With HSE06, we obtain for calcium lithium arsenide (CaLiAs) (P-6m2) a heat of formation of -1.03 eV/atom.
Calculations on the W-Cu compound WCu7 (Fm-3m) with HSE06 yield a heat of formation of 0.45 eV/atom.
Calculations on tin telluride (SnTe3) (P4/nmm) (started as P21/m) with r2SCAN+rVV10 yield a heat of formation of -0.09 eV/atom.
With LDA, we obtain for lead germanide (Pb3Ge7) (I-4m2) (remark: doubtful: it includes the strain energy of another functional's geometry) a heat of formation of 0.19 eV/atom.
With SevenNet-l3i5 (machine-learned potential), we obtain for yttrium iridium phosphide (YIr2P2) (P4/nmm) a heat of formation of -1.01 eV/atom.
With PET-OMAD-S (machine-learned potential), we obtain for BeHgSnSe4 (I-4) a heat of formation of -0.40 eV/atom.
Calculations on ZnYGaSe2Te2 (C2) with LDA (remark: doubtful: it includes the strain energy of another functional's geometry) yield a heat of formation of -0.76 eV/atom.
With r2SCAN+D4, we obtain for HgF (dimercury difluoride) (F-43m) (remark: doubtful: it includes the strain energy of another functional's geometry) a heat of formation of -0.89 eV/atom. Measurements on HgF (I4/mmm) find a formation enthalpy of -246.2 kJ/mol (298 K).